## the seventh transition state in the aqueous cleavage of the Si-N bond of Si(NH2)2(OH)-NHSiH3 (a cluster model of silicon nitride) by HF, 6 further explicit waters, etchant at 1 mol/L, associative path; at this point: Si-N breaks
B3LYP-D4/C-PCM results
Si–N distance to the leaving group: 2.576 Å
magnitude of the imaginary frequency ν‡: 101 1/cm

## third saddle point along the aqueous-phase hydrolysis of the Si-N bond of the Si(NH2)2(OH)-NHSiH3 cluster (silicon nitride model), 4 further explicit waters, in pure water, associative path; at this point: H transfer
B3LYP-D4/C-PCM results
Si–N distance to the leaving group: 1.907 Å
magnitude of the imaginary frequency ν‡: 891 1/cm

## transition state no. 3 for Si-N bond cleavage of the silicon nitride cluster model SiF3-N(SiH3)2 by aqueous H3O⁺-assisted acid hydrolysis, 6 further explicit waters, etchant at 1 mol/L, associative path; at this point: H transfer
B3LYP-D4/C-PCM results
Si–N distance to the leaving group: 1.818 Å
magnitude of the imaginary frequency ν‡: 1020 1/cm

## third intermediate along the aqueous HF2⁻ etching pathway of silicon nitride, modeled as Si-N bond cleavage in the SiF3-NHSiF3 cluster, 3 further explicit waters, etchant at 1 mol/L, associative path; at this point: adduct
B3LYP-D4/C-PCM results
Si–N distance to the leaving group: 1.803 Å
length of the new Si-O bond: 1.954 Å
∠(new ligand–central atom–leaving group): 88 deg

## TS1 for F⁻ cleaving the Si-N bond of Si(NH2)3-NH2, a Si3N4 cluster model, in water, 4 further explicit waters, etchant at 1 mol/L, associative path; at this point: Si-F forms
B3LYP-D4/C-PCM results
Si–N distance to the leaving group: 1.732 Å
magnitude of the imaginary frequency ν‡: 142 1/cm
Si-F distance (forming bond): 2.251 Å
angle between the forming bond and the leaving-group bond: 81 deg

## first intermediate in the wet etching of silicon nitride by HF2⁻(aq), modeled as Si-N bond breaking in the Si(OH)3-NHSiH3 cluster, no further explicit waters, etchant at 1 mol/L, associative path; at this point: adduct
B3LYP-D4/C-PCM results
Si–N distance to the leaving group: 1.737 Å
length of the new Si-F bond: 1.750 Å
∠(new ligand–central atom–leaving group): 91 deg

## second transition state in the aqueous cleavage of the Si-N bond of Si(OSiH3)(NH2)2-NHSiH3 (a cluster model of silicon oxynitride) by HF with H3PO4, 3 further explicit waters, etchant at 1 mol/L, its parts already together, associative path; at this point: H transfer
B3LYP-D4/C-PCM results
Si–N distance to the leaving group: 1.749 Å
magnitude of the imaginary frequency ν‡: 328 1/cm

## second intermediate in the aqueous cleavage of the Si-N bond of Si(NH2)2(OH)-NH2 (a cluster model of silicon nitride) by HF with HCl, 3 further explicit waters, etchant at 1 mol/L, its parts already together, associative path; at this point: adduct
B3LYP-D4/C-PCM results
Si–N distance to the leaving group: 1.956 Å

## transition state 2 for Si-N bond breaking in the silicon nitride model cluster Si(NH2)2(OH)-NHSiH3 by H3O⁺ in aqueous acid, 4 further explicit waters, etchant at 1 mol/L, associative path; at this point: H transfer
B3LYP-D4/C-PCM results
Si–N distance to the leaving group: 1.736 Å
magnitude of the imaginary frequency ν‡: 267 1/cm

## third intermediate in the aqueous cleavage of the Si-N bond of Si(NH2)2-NH in the ring Si(NH2)2NH(SiH2NH)3 (a cluster model of silicon nitride) by water, 3 further explicit waters, in pure water, associative path; at this point: adduct
B3LYP-D4/C-PCM results
Si–N distance to the leaving group: 2.071 Å
length of the new Si-O bond: 1.611 Å
∠(new ligand–central atom–leaving group): 92 deg

## second intermediate of the Si(OH)3–NHSi(NH2)3 cluster (modelling silicon nitride) during acid hydrolysis of its Si–N bond with H3O⁺ in water, 3 further explicit waters, etchant at 1 mol/L, associative path; at this point: adduct
B3LYP-D4/C-PCM results
Si–N distance to the leaving group: 2.075 Å

## first saddle point for H3O⁺ acid hydrolysis of the Si-N bond of Si(OH)3-NHSiH3, a cluster model of silicon nitride, in water, 6 further explicit waters, etchant at 1 mol/L, associative path; at this point: Si-O forms
B3LYP-D4/C-PCM results
Si–N distance to the leaving group: 1.891 Å
magnitude of the imaginary frequency ν‡: 124 1/cm
Si-O distance (forming bond): 2.247 Å
angle between the forming bond and the leaving-group bond: 175 deg

## the first transition state in the aqueous cleavage of the Si-N bond of Si(NH2)2(OH)-NH2 (a cluster model of silicon nitride) by HO2⁻ (keeping its O-O bond), 3 further explicit waters, etchant at 1 mol/L, associative path; at this point: Si-O forms
B3LYP-D4/C-PCM results
Si–N distance to the leaving group: 1.741 Å
magnitude of the imaginary frequency ν‡: 141 1/cm
Si-O distance (forming bond): 2.412 Å
angle between the forming bond and the leaving-group bond: 78 deg